DFT results

Crystal; Symmetry; Method; Elastic Debye temperature [K]
monoclinic MgCuInTe3; Cm; HSE06; 195.9